| Crystal | Symmetry | Case | Functional | Remark | Result |
|---|---|---|---|---|---|
| bare Mo(110) | - | ordered monolayer of the amine C10H6F17N (R-NH2 → RNH2*, R = 1H,1H,2H,2H-perfluorodecyl), 3.58 molecules per nm², 1 per cell | BEEF-vdW on rev-vdW-DF2 geometries | this kind of calculation missed its lab check; such changes were mostly too negative | work function change upon coating -1.05 eV |
| single Zr vacancy at the mixed Si/Zr-terminated ZrSi(001) surface (CrB type) | - | unreconstructed surface | PBEsol + transition-state theory with r²SCAN vibrations | the same calculation in r2SCAN missed its lab check on pure metals' adatoms; uses lower magnetic states in which it wasn't relaxed; this ideal face wouldn't be stable in equilibrium | log10 of the surface-defect hopping diffusivity in cm²/s at 300 °C, parallel to [100] -22.9; decimal logarithm of the thickness-weighted surface mass diffusivity δD in cm³/s at 100 °C, [100] direction, in the stoichiometric crystal -51.8; decimal logarithm of the thickness-weighted surface mass diffusivity δD in cm³/s at 300 °C, [100] direction, in the stoichiometric crystal -36.8; decimal logarithm of the thickness-weighted surface mass diffusivity δD in cm³/s at 400 °C, [100] direction, in the stoichiometric crystal -32.6 |
| wurtzite AlN with 4.17% Ca on the cation sublattice and 4.17% O on the anion sublattice | - | stress-free, single Al46Ca2N46O2 special quasirandom structure, collective polarization reversal through the hexagonal-BN-like intermediate | r²SCAN+rVV10 | this method missed its lab check; real films switch at far lower fields | intrinsic coercive field for forward switching, from the steepest slope of the energy path 28.9 MV/cm; intrinsic coercive field from max. dE/dP along the path, backward switching 29.1 MV/cm |
| reaction RuCp2(g) + 9 O2(g) → Ru(s) + 8 CO2(g) + 2 CO(g) + 5 H2(g) | - | - | RPBE//rev-vdW-DF2 | this method missed its lab check, putting depositions too far uphill | electronic energy of reaction -33.90 eV; free energy of reaction, ΔG_r, at 200 °C and a partial pressure of 1 bar for each gas -37.56 eV; free energy of reaction, ΔG_r, at 300 °C and a partial pressure of 1 bar for each gas -38.18 eV; free energy of reaction, ΔG_r, at 400 °C and a partial pressure of 1 bar for each gas -38.81 eV |
| the aqueous cleavage of the Si-N bond of SiH(OH)2-NHSiH3 (a cluster model of silicon nitride) by H3PO4 | - | 3 further explicit waters, etchant at 1 mol/L, an alternative to the lowest path found, associative path | r²SCAN-D4/SMD//B3LYP-D4 | this method missed its lab check; ωB97M-V's Si-N barriers are far below those from measured etch rates | Gibbs energy of activation at 25 °C taken as the largest increase from the reactants or any preceding minimum 41.1 kJ/mol |
| rutile cell of 16 TiO2 formula units with substitution of 1 Sc for Ti and 1 F for O | - | most stable configuration found, cell and ions fully relaxed, Cm symmetry | DFT-PBEsol | not checked against measurements | ω_min of the optical phonons at Γ (48-atom cell, nonanalytic term excluded) 31 cm⁻¹; ω_max(Γ) (optical modes, 48-atom cell, no LO-TO splitting) 806 cm⁻¹ |
| OH⁻-mediated Si–O bond scission in the SiO2 model cluster Si(OSiH3)2(OH)-OSiH3 in water | - | explicit solvation by 3 further H2O, 1 mol dm⁻³ etchant, by an associative mechanism | r²SCAN-D4/SMD//B3LYP-D4 | this method missed its lab check | Gibbs energy change ΔG for forming the prereaction complex from the separated reactants at 25 °C -26.7 kJ/mol; relative Gibbs free energy of TS1 (Si-O bond forming and 2 H transfers, 25 °C, separated reactants set to zero) 41.7 kJ/mol; Gibbs free energy change for forming the intermediate adduct from the separated reactants at 25 °C -3.2 kJ/mol; ΔG_TS2 relative to the free reactants (Si-O breaking, T = 25 °C) 22.6 kJ/mol; product-complex free energy at 25 °C, referenced to the free reactants -24.4 kJ/mol |
| amorphous mixed oxide of indium, gallium and zinc in the atomic proportions 1:1:2 | - | In atom (bonded to 6 O; 3.63 Å from the defect) at interstitial H (charge -1; as H on metal; nearest metals Zn at 1.7 Å, Zn at 1.9 Å, In at 2.2 Å, Zn at 2.7 Å and Ga at 3.5 Å) | DFT (r2SCAN) | not checked against measurements; a learned potential made the glass; usually not the lowest form at this charge; without the cell's charged background, about 0.2 eV higher per unit of positive charge; with the core hole its sign may differ | initial-state In 1s core-level binding energy shift relative to the In average in the defect-free film -0.12 eV; initial-state In 1s core-level shift (CLS) from the same atom's binding energy in the pristine structure -0.05 eV |
| dried non-crystalline SiO2 with strained, surface-exposed Si and free OH at an areal density of 1.4 nm⁻² | - | reacted F2 (split into 2 × F (on Si)), adsorption density 0.69 nm⁻² | r²SCAN on r²SCAN+rVV10 geometries | one small patch, and a learned potential made the glass; the surface is metastable, as it has a lower form; other products may be lower | E_vac(with adsorbate) − E_vac(without adsorbate) 0.34 eV |
| the reaction CHCHCH* → CHCCH* + H* on Si-terminated hexagonal MoSi2(10-11) | - | - | rev-vdW-DF2 | - | length of the breaking C-H bond in the transition state 1.62 Å; ν‡ (magnitude of the imaginary frequency, fixed slab) 927 cm⁻¹; total net Bader charge of the adsorbed species in the TS geometry -2.76 e; ZPE correction to the forward barrier -0.22 eV |
| amorphous mixed oxide of indium, gallium and zinc in the atomic proportions 1:3:6 | - | O vacancy (charge +1; the missing O was bonded to 2 Ga and 1 Zn; nearest metals Ga at 1.5 Å, Ga at 1.6 Å, Zn at 3.0 Å, Zn at 3.1 Å and Zn at 3.5 Å) | DFT (r2SCAN) | not checked against measurements; a learned potential made the glass; this form is never the stable one in HSE06 | RMS field spread σ_B of the whole In, Ga and H EPR hyperfine pattern about its center of gravity 66.6 mT; square root of the second central moment of the full EPR spectrum due to In, Ga and H hyperfine interactions without the nucleus contributing most 30.8 mT; spin-density participation ratio normalised to a cell of about 150 atoms 0.056 |
| HfZrO4 | Pc | Al on Zr's site, polar orthorhombic phase, Hf and Zr in alternate (001) planes, charge 0, spin 1/2, about C1 symmetry, nucleus: Zr with 7 O at 2.03 to 2.31 Å, 4.79 Å from the atom with the most spin | hybrid DFT (HSE06) | a lower, rearranged state exists; the isotropic part lacks core polarization | anisotropic component (A∥ − A_iso)/2 of the ⁹¹Zr hyperfine tensor -0.63 MHz |